{"compound": "Pb₂MnI₆", "space_group": "P3̄1m", "method": "r²SCAN+U+rVV10", "average Bader volume of Pb [Å³]": 26.6, "average Bader volume of Mn [Å³]": 14.1, "average Bader volume of I [Å³]": 48.3}